DFT results

free-standing ZrO2 slab (parent phase: cubic Fm-3m, orientation: (110), cation layers: 8), with 2 H2O taken up on each face per 36 Å² cell by r2SCAN+rVV10 (remark: not checked against measurements; the film left that phase as it relaxed, and what it became depends on the search) => effective coordination number in cation layer 1 from the surface, averaged over both faces 6.4, effective coordination number in cation layer 2 from the surface, averaged over both faces 6.55, effective coordination number in cation layer 3 from the surface, averaged over both faces 6.8, effective coordination number in cation layer 4 from the surface, averaged over both faces 6.7
Ruddlesden-Popper Sr3Ti2O7 with 1 Ca for Sr in 2 formula units, stress-free, space group P1, the ideal Ruddlesden-Popper cell's axes a ≤ b by DFT (LDA) (remark: the same calculation in r2SCAN+rVV10 missed its lab check; the cell is polar, so this may be a frozen ferroelectric's response) => ω_soft (E ∥ a) 108 cm⁻¹, soft-mode frequency ωs in the b direction 157 cm⁻¹, soft-mode frequency (E ∥ c) 210 cm⁻¹, soft-mode fraction of the ionic dielectric tensor component ε_ion,aa 0.27, b-axis soft-mode contribution normalized to the b-axis ionic dielectric constant 0.14, Δε_soft/ε_ion along c 0.30
bare Cu(111), ordered monolayer of the phosphonic acid C4H11O3P (R-PO(OH)2 → RPO3* + H2, R = butyl), 3.64 molecules per nm², 1 per cell by rev-vdW-DF2 (remark: this kind of calculation missed its lab check; such changes were mostly too negative) => work function change upon coating -0.73 eV
BPt2Y (space group P6_222, No. 180), r2SCAN structure by LAK + Boltzmann transport with a constant mean free path (remark: the same calculation in r2SCAN missed its lab check; the mean Hall coefficient's sign depends on the scattering that is assumed) => weak-field ordinary Hall coefficient at 295 K with the magnetic field along the a axis 8.96 ×10⁻¹⁰ m³/C, ordinary Hall coefficient R0 in the low-field limit (T = 295 K, H ∥ c, negative for electrons) -6.43 ×10⁻¹⁰ m³/C, ordinary Hall effect (OHE) coefficient averaged over orientations at 295 K (weak field, negative for electrons) 3.83 ×10⁻¹⁰ m³/C
H2O2 adsorbed on clean Si(100)-(2×2), primitive cell, buckled dimers, coverage 0.85 per nm², intact by ωB97M-V//r2SCAN+rVV10 (remark: the same calculation in r2SCAN+rVV10 missed its lab check; at best metastable, as a reacted form is lower in r2SCAN+rVV10) => adsorption energy E_ads (negative = exothermic) -1.03 eV
PSG with a 1:8 P:Si atomic ratio (modeled as Si32P4O74), one NH3 molecule, at one cell's bottleneck, in a ring of 7 Si and 7 O atoms, centred 2.44 Å from the nearest atom of the undisturbed glass, closest contact H to O 2.03 Å by r2SCAN+rVV10 (remark: not checked against measurements; the glass is a bond-switching model) => permeation energy barrier ΔE_perm (top of the easiest pathway through the glass, with the free gas as zero) 0.12 eV, Ea for diffusion (highest transition state on the easiest route through the glass vs. the most stable site) 0.91 eV, change in the permeation barrier due to zero-point motion 0.11 eV
Pb(HO2)(H2O2)(OH)(aq) + HO2⁻ = Pb(HO2)3⁻ + H2O, ligand, in any protonation state: peroxide by ωB97M-V/SMD//B3LYP-D4 with no outer waters (remark: this method missed its lab check; the method's mean absolute error on like measurements is 8.1 log units) => common logarithm of the equilibrium binding constant at 25 °C 10.0, standard molar Gibbs energy of reaction at 25 °C -57.0 kJ mol⁻¹
unpassivated germanium (100) in the p(2×2) tilted-dimer structure, Hf atom (bonded to 4 Cl, and to Ge of the surface) of intact adsorbed HfCl4, coverage 0.78 per nm² by r2SCAN ΔSCF on r2SCAN+rVV10 geometries (remark: not checked against measurements; less sure for a transition metal in a compound) => ΔBE_initial(Hf 4f7/2) vs. Hf bonded to 4 Cl in HfCl4(g) -0.46 eV
a-SiO2 with an OH site density of 4.1 sites/nm², reaction C2H3O2* + NH3 → AcOH + NH2* at a full inhibitor layer of acetic acid (bound by AcOH + OH* → C2H3O2* + H2O; 3.4 per nm²), 1.45 nm² cell, gas at 10 Pa by transition-state theory on r2SCAN+rVV10 (remark: this method missed its lab check on layers' densities and losses; a higher saddle may lie on the way; one patch of a glass that a learned potential made; the slab has a lower form) => activation energy of the reaction from the adsorbed state, from the local Arrhenius slope at 250 °C 0.71 eV, log10(A / s⁻¹) for the reaction from the adsorbed state at 250 °C 11.0, log10[k(250 °C)/s⁻¹] for the adsorbed precursor state reacting 4.2, log10 of the reverse rate constant in s⁻¹ at 250 °C 8.3, log10 of the reaction probability per surface collision at 250 °C -7.3
InGaZnO4 (amorphous, quench rate = 270 K/ps), In atom (with a share of the trapped electrons; neighbours O at 2.10, 2.19, 2.19 and 2.20 Å; nearest metal In at 2.80 Å; 3.04 Å from the defect) at interstitial H (charge -1; as a hydroxyl; nearest metals Zn at 2.5 Å, In at 2.7 Å, Ga at 2.9 Å, In at 3.0 Å and In at 3.0 Å) by HSE06 ΔSCF on r2SCAN geometries (remark: not checked against measurements; a learned potential made the glass; it may ionize in a larger cell; metals trap two of the electrons, and in HSE06 such forms are almost never as stable as charge +1; without the cell's charged background, about 0.2 eV higher per unit of positive charge) => ΔBE(In 3d) relative to the In mean in the defect-free film -0.85 eV
bimolecular gas-phase exchange WF6 + BH3 → WHF5 + BH2F by transition-state theory with Eckart tunneling on CCSD(T)//ωB97X-D3(BJ) (ωB97X-V for some structures) (remark: not checked against measurements; its basis overbinds saddles with such heavy atoms, so the barrier is probably too low) => log₁₀[k∞(100 °C)/(cm³ molec⁻¹ s⁻¹)] -17.1, log₁₀[k∞(200 °C)/(cm³ molec⁻¹ s⁻¹)] -16.1, log₁₀[k∞(300 °C)/(cm³ molec⁻¹ s⁻¹)] -15.5, log₁₀[k∞(400 °C)/(cm³ molec⁻¹ s⁻¹)] -15.0
ZnCl* dissociation to Zn* and Cl* on the Rh(111) surface by rev-vdW-DF2 (remark: this method puts whole depositions too far uphill) => ΔEr (each adsorbed species calculated separately) -0.24 eV
single Ta adatom on bare θ-TaN(0001), ending in Ta by transition-state theory on rev-vdW-DF2 (remark: the same calculation in r2SCAN+rVV10 missed its lab check on barriers) => hopping rate per path in the easiest direction at 25 °C 6.3e+08 s⁻¹, hopping rate per path in the easiest direction at 100 °C 3e+09 s⁻¹, hopping rate per path in the easiest direction at 250 °C 1.7e+10 s⁻¹, hopping rate per path in the easiest direction at 400 °C 4.6e+10 s⁻¹
AlN(0001) with every outermost Al atom capped, 75% by NH2 and 25% by NH3, reaction Ru(acac)2(CO)2 → Ru(acac)2(CO)* + CO (Ru(acac)2(CO)2 = bis(acetylacetonato)dicarbonylruthenium), 1.00 nm² cell, gas at 10 Pa by transition-state theory on r2SCAN+rVV10 (remark: this method missed its lab check on sticking probabilities; crowded by its periodic images; the polar slab has an unscreened field; with estimated vibrations) => log10(A / s⁻¹) for the reaction from the adsorbed state at 250 °C 11.1, log10[k(250 °C)/s⁻¹] for the adsorbed precursor state reacting -9.7
regular Si-Si bond site near the interface in model 2 of the SiO2/Si(001) stack, 1.9 Å into the Si from interface 1, total charge 0, reaction: Si-Si + H2 → Si-H + H-Si by HISS (remark: one path at one site in one model; not checked against measurements) => EIS relative to neutral site + H2(g) 0.11 eV, ETS relative to neutral site + H2(g) 2.18 eV, EFS relative to neutral site + H2(g) -0.12 eV
zinc–oxygen bond breaking in Zn(OH)(H2O)2–OGa(OH)2(H2O) on reaction with H3PO4 in water (cluster model of an oxide of indium, gallium, zinc or tin, for example IGZO or ITO), 3 further explicit waters, etchant at 1 mol/L, a path on which the metal first binds the new group by PBE0-D3(BJ)/SMD//B3LYP-D4 (remark: this method missed its lab check; the metal has fewer neighbors than in many solids, so may react far more easily than its film; the metal may hold too few waters; ωB97M-V's barriers on metals are below measured ones; forms with a further bridge, which can be much lower, were left out) => effective activation Gibbs energy at 25 °C (maximum rise above the lowest preceding minimum, reactants included) 11.9 kJ mol⁻¹, log₁₀(k_TST/s⁻¹) per bond (25 °C, [etchant] = 1 M) 10.7